Calculations on the gas-phase reaction Cr(CO)3 → Cr(CO)2 + CO with a collision-limit estimate on ωB97M(2)//PBE0-D3(BJ) (remark: not checked against measurements; a ground state's spin is unsure) yield a log10 k∞ (s⁻¹), upper bound, 200 °C of 0.7, a log10 k∞ (s⁻¹), upper bound, 300 °C of 3.5 and a log10 k∞ (s⁻¹), upper bound, 400 °C of 5.4.

With HSE06 (partly with r2SCAN force constants) + T-matrix and Boltzmann transport, we obtain for Sb on Al's site in wurtzite AlN in P63mc (charge +2, no free-carrier scattering, 1e20 defects/cm³) (remark: the same calculation in r2SCAN missed its lab check on dopants that give free carriers; the defect's scattering is probably a little low) an average inverse phonon lifetime due to defects at 2 THz of 2.3 ns⁻¹, an average inverse phonon lifetime due to defects at 3 THz of 23 ns⁻¹, an average inverse phonon lifetime due to defects at 4 THz of 220 ns⁻¹, an average inverse phonon lifetime due to defects at 6 THz of 140 ns⁻¹, an average inverse phonon lifetime due to defects at 8 THz of 94 ns⁻¹ and an average inverse phonon lifetime due to defects at 12 THz of 90 ns⁻¹.

Calculations on an O atom (bonded to 3 Ga at 1.86 to 1.98 Å) in am-Ga2O3 (defect-free, melt-quenched sample 4) with r2SCAN with semicore states (remark: such values missed their lab check; a learned potential made the glass) yield a ¹⁷O quadrupolar coupling constant C_Q of 3.96 MHz.

Calculations on the gas-phase reaction TiF4(CO) → TiF4 + CO with PBE0-D3(BJ) (remark: not checked against measurements) yield a bond-breaking enthalpy at 298 K of 11.8 kJ/mol and a reaction entropy at 298 K and 1 bar of 117 J/(mol K).